Relaxed structures from a DFT study of randomly placed Nb atoms on Ir sites in Ir (Fm-3m); 5.8 per 100 lattice sites

They can include metastable forms, forms that only their symmetry keeps from distorting, and reference structures, such as a clean host or a free molecule. Many lattices were held, and may come from another functional. Learned potentials proposed many of the starting structures, and made any amorphous part.

A periodic cell (196 Ir and 12 Nb atoms), relaxed in PBEsol with the lattice free:
208
Lattice="3.8528 -9.6175 9.625 3.8444 -7.6946 -11.547 13.4707 5.7705 0.0055" pbc="T T T"
Ir 5.734 -7.699 -9.64
Ir 7.691 -5.769 -9.63
Ir 11.561 -5.771 -9.601
Ir 13.46 -3.853 -9.613
Ir 17.311 -3.856 -9.615
Ir 9.597 -3.81 -9.618
Ir 15.402 -1.941 -9.612
Ir 5.772 -9.601 -7.677
Ir 9.61 -9.608 -7.739
Ir 3.841 -7.719 -7.669
Ir 7.673 -7.665 -7.704
Ir 11.563 -7.728 -7.703
Ir 5.767 -5.761 -7.737
Ir 9.641 -5.766 -7.712
Ir 13.486 -5.818 -7.671
Ir 17.318 -5.775 -7.701
Ir 11.545 -3.861 -7.701
Ir 15.37 -3.877 -7.734
Ir 13.465 -1.925 -7.695
Ir 15.393 -0.003 -7.68
Nb 7.645 -3.934 -7.645
Ir 5.758 -11.557 -5.782
Ir 9.622 -11.54 -5.757
Ir 7.701 -9.631 -5.788
Ir 11.548 -9.639 -5.767
Ir 5.767 -7.705 -5.772
Nb 9.617 -7.684 -5.768
Ir 13.469 -7.705 -5.769
Ir 17.342 -7.66 -5.783
Ir 3.853 -5.771 -5.77
Ir 7.672 -5.802 -5.765
Ir 11.55 -5.77 -5.779
Ir 15.396 -5.774 -5.756
Ir 9.622 -3.861 -5.77
Ir 17.32 -3.854 -5.774
Ir 5.736 -3.816 -5.758
Ir 13.494 -3.838 -5.77
Ir 7.701 -1.925 -5.783
Ir 11.581 -1.948 -5.762
Ir 15.386 -1.927 -5.773
Ir 13.47 0.004 -5.769
Ir 1.948 -3.842 -5.746
Ir 9.641 -13.488 -3.852
Ir 15.423 -11.558 -3.876
Ir 7.656 -11.534 -3.862
Ir 9.611 -9.623 -3.857
Ir 3.846 -7.692 -3.851
Ir 11.528 -7.664 -3.877
Ir 19.257 -7.702 -3.863
Ir 5.783 -5.77 -3.866
Ir 15.4 -3.852 -3.873
Ir 7.689 -3.844 -3.854
Ir 11.538 -0.006 -3.864
Ir 11.548 -11.538 -3.841
Nb 5.766 -9.629 -3.843
Ir 13.472 -9.604 -3.837
Ir 17.32 -9.61 -3.842
Ir 7.69 -7.702 -3.813
Ir 15.377 -7.716 -3.837
Ir 9.627 -5.764 -3.823
Ir 13.475 -5.77 -3.845
Ir 17.317 -5.777 -3.836
Ir 11.547 -3.87 -3.821
Ir 3.827 -3.843 -3.82
Ir 5.764 -1.898 -3.827
Ir 9.626 -1.931 -3.85
Ir 13.494 -1.926 -3.818
Ir 7.695 0.023 -3.829
Nb 15.39 0.006 -3.831
Ir 13.469 1.925 -3.843
Ir 9.611 -15.39 -1.921
Ir 7.688 -13.451 -1.946
Ir 11.546 -13.482 -1.923
Ir 15.408 -13.469 -1.928
Ir 5.775 -11.55 -1.921
Ir 9.58 -11.561 -1.897
Ir 13.476 -11.549 -1.92
Nb 17.342 -11.546 -1.912
Ir 7.701 -9.616 -1.923
Ir 11.546 -9.597 -1.937
Ir 15.383 -9.611 -1.933
Ir 19.242 -9.612 -1.916
Ir 5.747 -7.685 -1.901
Ir 9.624 -7.695 -1.926
Ir 17.324 -7.705 -1.92
Ir 13.479 -7.643 -1.894
Ir 3.832 -5.792 -1.919
Ir 7.684 -5.764 -1.925
Ir 11.566 -5.797 -1.92
Ir 15.408 -5.757 -1.922
Ir 5.765 -3.852 -1.923
Ir 1.925 -3.841 -1.923
Ir 9.62 -3.828 -1.906
Ir 13.472 -3.849 -1.915
Ir 17.313 -3.846 -1.908
Ir 3.85 -1.924 -1.92
Nb 7.702 -1.924 -1.921
Ir 11.55 -1.919 -1.931
Ir 15.394 -1.938 -1.912
Ir 5.766 0.017 -1.92
Ir 9.637 0.005 -1.925
Ir 13.454 -0.001 -1.918
Ir 11.576 1.948 -1.923
Ir 13.467 3.844 -1.921
Nb 11.496 -11.498 -0.095
Ir 7.671 -15.411 0.009
Ir 9.612 -13.462 -0.004
Ir 7.697 -11.537 0.003
Ir 15.39 -11.533 -0.009
Ir 5.807 -9.617 -0.005
Ir 9.639 -9.6 0.023
Ir 13.473 -9.615 -0.01
Ir 17.338 -9.611 0.029
Ir 3.853 -7.706 0.005
Ir 7.67 -7.684 -0.026
Ir 11.549 -7.696 0.015
Nb 15.408 -7.681 0.001
Ir 19.249 -7.71 0.03
Ir 9.621 -5.772 -0.001
Ir 13.47 -5.773 0.019
Ir 17.328 -5.768 0.006
Ir 5.783 -5.749 0.034
Ir 15.377 -3.866 0.047
Ir 3.825 -3.847 -0.021
Ir 7.698 -3.846 0.008
Ir 11.53 -3.85 -0.013
Ir 1.922 -1.911 0.016
Ir 5.787 -1.906 -0.001
Ir 9.639 -1.926 0.008
Ir 13.462 -1.931 0.004
Ir 3.845 -0.024 -0.016
Ir 7.702 0.03 -0.02
Ir 11.536 0 0.025
Nb 15.387 0 -0.003
Ir 5.751 1.882 0.019
Ir 9.627 1.931 -0.006
Ir 13.492 1.904 0.006
Ir 11.538 3.865 0
Ir 7.695 -13.471 1.927
Ir 5.79 -11.514 1.903
Ir 9.631 -11.542 1.937
Ir 7.686 -9.588 1.927
Ir 11.551 -9.636 1.935
Ir 15.402 -9.602 1.928
Ir 5.769 -7.696 1.933
Ir 9.611 -7.691 1.917
Ir 13.47 -7.695 1.936
Ir 3.853 -5.775 1.919
Ir 7.699 -5.799 1.949
Ir 11.544 -5.773 1.933
Ir 15.401 -5.773 1.941
Ir 5.767 -3.865 1.902
Ir 13.484 -3.853 1.921
Ir 1.933 -3.839 1.933
Ir 9.627 -3.847 1.932
Ir 17.321 -3.849 1.929
Ir 3.826 -1.914 1.948
Ir 7.705 -1.913 1.916
Ir 15.39 -1.93 1.927
Ir 5.774 0.001 1.923
Ir 9.643 0.015 1.889
Ir 13.471 -0.005 1.933
Ir 11.55 1.923 1.917
Nb 13.563 -11.501 1.99
Ir 17.358 -7.655 1.958
Ir 11.566 -1.927 1.952
Ir 7.674 -11.528 3.848
Ir 5.771 -9.614 3.845
Ir 3.825 -7.712 3.838
Ir 3.854 -3.852 3.848
Nb 7.638 -3.846 3.787
Ir 11.55 -3.847 3.845
Ir 15.405 -0.019 3.82
Ir 9.631 -9.617 3.853
Ir 13.472 -9.604 3.865
Ir 7.705 -7.689 3.859
Ir 11.545 -7.677 3.867
Ir 15.405 -7.688 3.852
Ir 5.78 -5.78 3.879
Ir 9.617 -5.754 3.854
Ir 13.474 -5.777 3.86
Ir 17.32 -5.773 3.858
Ir 15.392 -3.847 3.895
Ir 9.624 -1.94 3.853
Ir 13.462 -1.918 3.858
Ir 11.548 0.015 3.877
Ir 5.778 -11.521 5.756
Ir 7.7 -9.607 5.773
Ir 5.753 -7.713 5.771
Ir 9.629 -7.69 5.776
Ir 13.505 -7.714 5.783
Ir 3.85 -5.776 5.768
Ir 7.697 -5.757 5.776
Ir 11.556 -5.783 5.777
Ir 15.383 -5.74 5.786
Nb 9.669 -3.857 5.83
Ir 13.471 -3.842 5.776
Ir 17.343 -3.849 5.76
Ir 11.559 -1.921 5.785
Ir 15.39 -1.922 5.771
Ir 5.765 -9.632 7.698
Ir 3.854 -7.689 7.702
Ir 7.678 -7.713 7.693
Ir 11.556 -7.691 7.703
Ir 9.622 -5.789 7.71
Ir 13.483 -5.779 7.703
Ir 15.402 -3.835 7.707
Ir 3.852 -9.614 9.621

A periodic cell (196 Ir and 12 Nb atoms), relaxed in PBEsol with the lattice free:
208
Lattice="3.851 -7.6977 -11.5457 -11.5557 3.8484 -7.6979 7.704 11.5469 -3.8483" pbc="T T T"
Ir -0.002 7.69 -23.074
Ir -1.908 3.865 -21.169
Ir 0.004 5.731 -21.135
Nb -3.91 3.848 -19.296
Ir -5.772 -1.917 -19.248
Ir -3.813 -0.014 -19.233
Ir -1.925 1.934 -19.246
Ir 0.001 3.852 -19.234
Ir -1.909 5.768 -19.225
Ir 1.928 5.78 -19.248
Ir 0.024 7.716 -19.243
Ir -5.772 -3.869 -17.306
Ir -7.695 -1.921 -17.318
Ir -3.814 -1.888 -17.306
Ir -5.799 -0.014 -17.312
Ir -1.89 0.013 -17.299
Ir -3.845 1.926 -17.318
Ir 0.011 1.918 -17.32
Ir 3.821 1.951 -17.322
Nb -1.87 3.847 -17.266
Ir 5.771 3.844 -17.324
Ir 1.927 3.862 -17.317
Ir -3.858 5.757 -17.322
Ir 0.006 5.791 -17.316
Ir 3.851 5.77 -17.324
Ir -1.926 7.692 -17.316
Ir 1.962 7.714 -17.312
Nb 0.005 9.622 -17.326
Ir -3.847 -3.853 -15.397
Nb 0 -3.843 -15.391
Ir -5.766 -1.93 -15.405
Ir -1.928 -1.923 -15.393
Ir 1.907 -1.944 -15.388
Ir -7.703 -0.018 -15.382
Ir -3.872 0.009 -15.386
Ir -0.015 -0.005 -15.405
Ir 3.844 0.006 -15.412
Ir -5.772 1.929 -15.391
Ir -1.92 1.916 -15.387
Ir 1.921 1.923 -15.389
Ir 7.692 3.837 -15.401
Ir -3.832 3.851 -15.377
Ir 0.012 3.855 -15.387
Ir 3.843 3.885 -15.411
Ir -1.922 5.787 -15.392
Ir 1.898 5.799 -15.385
Ir 5.778 5.773 -15.395
Ir -3.841 7.707 -15.389
Ir 0.002 7.701 -15.387
Ir 3.828 7.699 -15.367
Ir -1.926 9.622 -15.393
Ir 1.925 9.627 -15.389
Nb 5.713 1.92 -15.336
Ir -0.01 -5.787 -13.471
Ir -1.939 -3.857 -13.471
Ir 1.922 -3.847 -13.453
Ir -3.858 -1.924 -13.466
Ir -0.02 -1.907 -13.458
Ir 3.812 -1.928 -13.467
Ir -5.749 -0.013 -13.463
Ir 1.893 0.016 -13.469
Ir 5.77 -0.042 -13.474
Ir -7.704 1.911 -13.465
Ir -3.816 1.934 -13.488
Ir 0.008 1.927 -13.462
Ir 3.825 1.936 -13.465
Ir 7.722 1.972 -13.462
Ir -1.929 3.848 -13.474
Ir -5.797 3.852 -13.455
Ir 5.77 3.856 -13.465
Ir 9.633 3.864 -13.483
Ir -3.831 5.758 -13.469
Ir 3.846 5.773 -13.467
Ir 7.649 5.785 -13.457
Ir -5.727 7.711 -13.495
Ir -1.924 7.723 -13.452
Ir 1.922 7.704 -13.467
Ir 5.77 7.7 -13.472
Ir -3.86 9.586 -13.454
Ir 0.007 9.627 -13.473
Ir -1.937 11.526 -13.457
Ir -1.924 -0.024 -13.439
Ir 1.944 3.85 -13.447
Ir -0.007 5.759 -13.45
Ir 3.881 9.603 -13.446
Ir -0.025 -3.871 -11.55
Ir -9.649 1.911 -11.553
Ir -5.769 1.918 -11.55
Ir 5.779 1.937 -11.562
Ir -3.851 3.846 -11.55
Ir -7.681 3.862 -11.556
Ir -0.03 3.869 -11.553
Ir 9.624 5.76 -11.551
Ir 0.008 7.696 -11.556
Ir 7.708 7.698 -11.556
Ir -1.916 9.621 -11.55
Ir -3.836 11.544 -11.562
Ir 1.932 -5.754 -11.523
Ir 3.854 -3.862 -11.535
Ir 5.773 -1.966 -11.492
Ir -1.928 -1.932 -11.543
Ir 1.919 -1.926 -11.542
Ir -7.707 0.002 -11.546
Ir -3.851 -0.008 -11.541
Ir -0.002 0.019 -11.514
Nb 3.856 -0.002 -11.521
Ir -1.929 1.925 -11.545
Ir 1.898 1.929 -11.515
Ir 3.825 3.863 -11.537
Ir 7.725 3.861 -11.547
Ir -5.776 5.769 -11.547
Ir -1.928 5.777 -11.549
Ir 1.921 5.771 -11.544
Ir 5.777 5.784 -11.52
Ir -3.856 7.692 -11.539
Ir 3.845 7.698 -11.538
Ir -5.755 9.608 -11.539
Ir 1.921 9.621 -11.543
Ir 0.004 11.549 -11.546
Ir -1.928 13.475 -11.546
Ir 1.909 -3.866 -9.623
Ir 0.007 -1.929 -9.627
Ir 3.849 -1.888 -9.608
Ir -5.785 -0.004 -9.623
Ir -1.948 0.001 -9.642
Ir 1.916 0.002 -9.607
Ir 5.816 0.021 -9.628
Nb -7.692 1.924 -9.625
Ir -3.858 1.917 -9.62
Ir -0.005 1.929 -9.618
Ir 3.853 1.912 -9.636
Ir -5.735 3.828 -9.605
Ir -1.933 3.847 -9.617
Ir -9.63 3.851 -9.634
Ir 1.917 3.875 -9.63
Ir 5.765 3.856 -9.623
Ir -7.708 5.748 -9.609
Ir 3.853 5.748 -9.636
Ir -3.838 5.788 -9.616
Ir -0.026 5.782 -9.644
Ir 7.729 5.774 -9.633
Ir -5.775 7.674 -9.643
Ir -1.932 7.695 -9.63
Ir 1.93 7.688 -9.619
Ir 5.762 7.674 -9.624
Ir -7.677 9.589 -9.625
Ir -3.837 9.63 -9.602
Ir -0.015 9.588 -9.622
Ir 3.85 9.648 -9.638
Ir -1.903 11.543 -9.648
Ir 1.919 11.547 -9.621
Ir 0.004 13.474 -9.63
Ir -1.932 -1.928 -7.7
Ir 1.923 -1.93 -7.695
Ir -3.857 -0.021 -7.715
Ir -0.025 0.006 -7.68
Ir 3.842 -0.003 -7.681
Ir -5.775 1.923 -7.696
Ir -1.929 1.922 -7.705
Ir 1.919 1.937 -7.698
Ir 5.783 1.925 -7.707
Ir -7.717 3.849 -7.721
Ir 0.014 3.848 -7.721
Ir -3.853 3.852 -7.698
Ir 3.854 3.867 -7.678
Ir -5.78 5.772 -7.693
Ir -1.925 5.778 -7.702
Ir 1.918 5.761 -7.707
Ir 5.787 5.779 -7.704
Ir -3.831 7.703 -7.714
Ir 0.001 7.696 -7.699
Ir 3.847 7.686 -7.709
Ir 7.703 7.706 -7.697
Ir -1.943 9.625 -7.722
Ir 1.922 9.626 -7.704
Ir 5.783 9.619 -7.708
Ir -0.02 11.519 -7.708
Ir 3.851 11.553 -7.706
Ir 1.924 -3.846 -5.776
Ir -0.022 -1.937 -5.83
Ir -1.922 0.001 -5.784
Nb 1.934 -0.004 -5.792
Ir -3.849 1.942 -5.798
Ir -0.026 1.913 -5.762
Ir 3.874 1.951 -5.811
Ir -5.786 3.854 -5.775
Ir -1.953 3.865 -5.8
Ir 1.909 3.851 -5.768
Ir -3.854 5.773 -5.781
Ir -0.021 5.765 -5.786
Nb 3.848 5.788 -5.777
Ir -1.905 7.675 -5.767
Ir 1.914 7.739 -5.801
Ir 5.795 7.693 -5.768
Nb 3.887 9.595 -5.821
Ir 7.727 9.644 -5.776
Ir 5.764 11.556 -5.757
Ir -0.003 -0.032 -3.861
Ir -5.779 1.932 -3.874
Ir -1.938 1.909 -3.875
Ir 3.872 3.819 -3.881
Ir 1.899 5.796 -3.866
Ir 1.932 1.941 -3.847
Ir -0.01 3.833 -3.846
Ir 3.879 7.711 -3.84
Ir 5.785 9.624 -3.84
Nb -0.057 1.886 -1.922
Nb 1.981 3.908 -1.931

A periodic cell (196 Ir and 12 Nb atoms), relaxed in PBEsol with the lattice free:
208
Lattice="-0.0008 11.5424 -7.6967 -0.0014 -7.6967 -11.5475 -15.4077 0 -0.0018" pbc="T T T"
Ir -11.579 3.845 -19.243
Ir -3.851 3.832 -19.219
Ir -11.554 1.919 -17.328
Ir -7.714 1.937 -17.34
Ir -3.842 1.915 -17.32
Ir -0.007 1.922 -17.336
Ir -9.641 3.839 -17.312
Ir -5.786 3.838 -17.304
Ir -1.925 3.842 -17.315
Ir -13.475 3.859 -17.304
Ir -13.488 -1.925 -15.395
Ir -15.384 0.01 -15.395
Ir -11.564 -0.009 -15.41
Ir -7.737 -0.006 -15.408
Ir -3.852 0.004 -15.393
Nb -13.5 1.925 -15.404
Ir -9.654 1.881 -15.374
Ir -5.757 1.934 -15.394
Ir -1.897 1.875 -15.381
Ir -11.576 3.842 -15.415
Ir -7.691 3.833 -15.409
Ir -3.829 3.839 -15.414
Ir -0.019 3.838 -15.41
Ir -13.485 5.776 -15.361
Ir -9.621 5.787 -15.396
Nb -5.772 5.775 -15.376
Ir -1.949 5.785 -15.4
Ir -5.788 -3.853 -13.455
Ir -13.474 -3.835 -13.482
Ir -9.639 -3.839 -13.488
Ir -1.92 -3.843 -13.475
Ir -15.405 -1.93 -13.472
Ir -11.561 -1.928 -13.474
Ir -3.858 -1.927 -13.475
Ir -13.479 -0.003 -13.469
Ir -9.637 -0.013 -13.464
Ir -5.774 0.006 -13.498
Ir -1.928 -0.008 -13.468
Ir -15.407 1.923 -13.463
Ir -11.57 1.925 -13.47
Ir -7.706 1.912 -13.475
Ir -3.821 1.944 -13.462
Ir -9.639 3.842 -13.491
Ir -5.764 3.831 -13.465
Ir -1.903 3.845 -13.492
Ir -13.491 3.853 -13.466
Ir -3.834 5.745 -13.47
Ir -15.405 5.767 -13.479
Ir -11.576 5.754 -13.478
Ir -7.712 5.801 -13.482
Ir -13.484 7.697 -13.464
Ir -9.637 7.689 -13.472
Ir -1.932 7.672 -13.492
Nb -7.65 -1.922 -13.423
Ir -13.484 -5.754 -11.573
Ir -5.773 -5.774 -11.55
Ir -11.566 -3.846 -11.554
Ir -3.858 -3.832 -11.553
Ir -5.774 -1.866 -11.554
Ir -1.93 -1.923 -11.553
Ir -11.585 -0.028 -11.551
Ir -0.019 -0.02 -11.55
Ir -13.483 1.92 -11.551
Nb -7.765 3.854 -11.597
Ir -11.582 7.724 -11.55
Ir -7.681 7.702 -11.55
Ir -3.833 7.701 -11.554
Ir -0.019 7.715 -11.554
Nb -9.649 -5.782 -11.547
Nb -1.918 -5.729 -11.493
Ir -7.712 -3.854 -11.512
Ir -15.385 -3.842 -11.534
Ir -13.5 -1.899 -11.513
Ir -9.637 -1.918 -11.547
Ir -7.687 -0.006 -11.533
Ir -3.827 -0.001 -11.525
Ir -9.621 1.914 -11.518
Ir -5.775 1.91 -11.531
Ir -1.938 1.921 -11.522
Ir -15.406 3.845 -11.548
Nb -11.551 3.85 -11.539
Ir -3.849 3.851 -11.546
Ir -13.487 5.787 -11.534
Ir -9.66 5.785 -11.536
Ir -5.783 5.76 -11.547
Ir -1.899 5.772 -11.527
Ir -15.395 -5.778 -9.622
Ir -11.561 -5.766 -9.614
Ir -7.702 -5.804 -9.619
Ir -3.869 -5.765 -9.628
Ir -13.489 -3.855 -9.627
Ir -9.636 -3.843 -9.627
Ir -5.774 -3.837 -9.631
Ir -1.922 -3.846 -9.62
Ir -11.595 -1.924 -9.627
Ir -7.71 -1.915 -9.62
Ir -3.806 -1.92 -9.61
Ir -0.005 -1.925 -9.609
Ir -13.494 0.013 -9.617
Ir -9.654 -0.016 -9.618
Ir -5.78 0.005 -9.61
Ir -1.895 -0.016 -9.612
Ir -15.407 1.928 -9.629
Ir -11.561 1.91 -9.626
Ir -3.846 1.907 -9.621
Ir -7.693 1.976 -9.622
Ir -13.482 3.841 -9.628
Nb -5.718 3.845 -9.575
Ir -1.926 3.846 -9.62
Ir -9.63 3.852 -9.605
Ir -7.703 5.745 -9.605
Ir -11.555 5.777 -9.622
Ir -3.846 5.792 -9.628
Ir -0.011 5.774 -9.628
Ir -13.468 7.673 -9.624
Ir -9.655 7.713 -9.623
Ir -5.803 7.664 -9.636
Ir -1.9 7.714 -9.619
Ir -15.398 9.615 -9.617
Ir -11.58 9.619 -9.599
Ir -7.706 9.614 -9.627
Ir -3.835 9.609 -9.606
Ir 0 -3.853 -7.692
Ir -11.556 -3.837 -7.722
Ir -7.727 -3.832 -7.735
Ir -3.843 -3.844 -7.694
Ir -13.485 -1.935 -7.703
Ir -9.653 -1.895 -7.683
Ir -5.77 -1.943 -7.713
Ir -1.899 -1.886 -7.667
Ir -15.404 0.012 -7.69
Ir -11.561 -0.016 -7.682
Ir -7.701 -0.007 -7.686
Ir -3.851 -0.017 -7.707
Ir -13.482 1.922 -7.701
Ir -9.638 1.899 -7.721
Ir -5.775 1.911 -7.687
Ir -1.924 1.924 -7.689
Ir -11.576 3.846 -7.686
Ir -7.712 3.841 -7.693
Ir -3.843 3.842 -7.694
Ir -0.004 3.845 -7.704
Ir -13.507 5.753 -7.744
Ir -9.635 5.774 -7.7
Ir -5.757 5.779 -7.709
Ir -1.923 5.783 -7.697
Ir -15.404 7.693 -7.693
Ir -11.559 7.711 -7.683
Ir -7.71 7.706 -7.686
Ir -3.85 7.711 -7.72
Ir -13.491 9.583 -7.696
Ir -5.777 9.563 -7.719
Ir -1.941 9.624 -7.709
Ir -9.616 9.653 -7.735
Ir -5.759 -3.826 -5.774
Ir -15.402 -1.923 -5.778
Ir -11.559 -1.928 -5.776
Nb -7.71 -1.929 -5.782
Ir -3.849 -1.92 -5.777
Ir -13.461 -0.007 -5.8
Ir -9.638 0.003 -5.767
Ir -5.789 -0.033 -5.776
Ir -1.93 0.013 -5.766
Ir -11.579 1.939 -5.773
Ir -7.703 1.905 -5.782
Ir -3.83 1.946 -5.77
Ir 0.001 1.922 -5.775
Ir -9.643 3.833 -5.768
Ir -5.785 3.849 -5.777
Ir -13.492 3.852 -5.783
Ir -1.898 3.865 -5.775
Ir -15.401 5.769 -5.772
Ir -11.568 5.771 -5.787
Ir -7.696 5.772 -5.781
Ir -3.843 5.772 -5.797
Ir -13.486 7.692 -5.785
Ir -9.632 7.703 -5.788
Ir -5.775 7.717 -5.752
Ir -1.922 7.674 -5.758
Ir -9.633 -1.95 -3.871
Ir -1.932 -1.923 -3.861
Ir -15.383 -0.017 -3.85
Ir -3.86 0.001 -3.851
Ir -13.512 1.903 -3.888
Ir -5.761 1.905 -3.887
Ir -1.908 1.932 -3.855
Ir -11.563 3.834 -3.853
Ir -7.703 3.855 -3.854
Nb -3.848 3.851 -3.852
Nb -9.677 5.763 -3.914
Ir -5.78 5.783 -3.866
Ir -1.948 5.769 -3.864
Ir -13.48 -1.919 -3.847
Ir -5.778 -1.907 -3.82
Ir -11.56 0.004 -3.847
Ir -7.728 -0.014 -3.844
Ir -9.626 1.921 -3.845
Ir -15.407 3.849 -3.849
Nb -1.922 -0.046 -1.981
Ir -13.489 -0.003 -1.918
Ir -9.635 0.006 -1.933
Ir -5.773 0.007 -1.924
Ir -11.579 1.911 -1.931
Ir -3.847 1.883 -1.907
Ir -0.013 1.928 -1.916
Ir -7.698 1.95 -1.906
Ir -7.691 0.003 -0.007
Ir 0.001 0.005 -0.002
